Computed values

r²SCAN+U gives the rhodium molybdenum oxide Rh2MoO6 (space group P4_2/mnm) a formation energy of -1.4 eV/atom.

r²SCANh predicts that the calcium rhodium vanadium oxide Ca2RhVO6 (space group P2_1/c) has a formation energy of -2.5 eV/atom.

r²SCAN gives the strontium magnesium gallium nitride SrMg2Ga2N4 (space group P4/m) a formation energy of -0.8 eV/atom.

r²SCAN+U predicts that MgTiTeO6 (space group P312) has a formation energy of -2.3 eV/atom.

r²SCAN+rVV10 predicts that Sc2OS (space group P6_3/mmc) has a formation energy of -2.6 eV/atom.

r²SCAN+rVV10 predicts that the platinum tin sulfide Pt2SnS6 (space group P-31m) has a formation energy of -0.5 eV/atom.

r²SCANh gives LiNbO2F2 (space group Pc) a formation energy of -3.1 eV/atom.

r²SCAN+rVV10 predicts that Mg2Sb3(BF4)4F9 (space group P1) has a formation energy of -3.0 eV/atom.